First-principles data

When PbCo2Fe (Fm-3m) is calculated with DFT-LDA, the formation energy is 0.4 eV/atom.